formula & space group & system & functional & remark & result \\
\hline
hexagonal Ga$_{2}$Ag$_{4}$ZrSc & P-6m2 & in the unit cell of ScZrPd$_{4}$Ga$_{2}$ & r²SCAN & - & density of states within about 0.2 eV of the Fermi level 0.425 states/eV per atom \\
cubic Sn$_{2}$Rh & Fm-3m & - & PBEsol & - & density of states within about 0.2 eV of the Fermi level 0.386 states/eV per atom; mean Fermi velocity 8.422 10⁵ m/s; shear modulus (Hill average) 34.36 GPa; Young's modulus (Hill average) 93.79 GPa; elastic constant C11 165.9 GPa; elastic constant C12 90.35 GPa \\
tetragonal InPdAu$_{2}$ & I4/mmm & - & rMS-RPBEl & - & density of states within about 0.2 eV of the Fermi level 0.352 states/eV per atom; mean Fermi velocity 9.806 10⁵ m/s \\
tetragonal IrTaSr & P4/nmm & - & PBEsol & - & density of states within about 0.2 eV of the Fermi level 0.725 states/eV per atom; shear modulus (Hill average) 32.83 GPa; Young's modulus (Hill average) 84.16 GPa; elastic constant C11 166.7 GPa; elastic constant C12 70.35 GPa; elastic constant C13 42.78 GPa \\
cubic AlNiRuTi & F-43m & - & optB88-vdW & - & density of states within about 0.2 eV of the Fermi level 0.760 states/eV per atom; mean Fermi velocity 3.198 10⁵ m/s \\
tetragonal GaZn$_{2}$SrSi & I4mm & - & r²SCAN & - & density of states within about 0.2 eV of the Fermi level 0.233 states/eV per atom \\
Si4C3Ge & P-43m & -1.5% biaxial strain in the (001) plane & PBEsol+D3(BJ) & doubtful: the k-mesh, or the interpolation on it, may be too coarse & density of states within about 0.2 eV of the Fermi level 0.149 states/eV per atom \\
hexagonal Ir$_{2}$B$_{3}$ & P6$_{3}$/mmc & - & HSE06 & - & density of states within about 0.2 eV of the Fermi level 0.179 states/eV per atom \\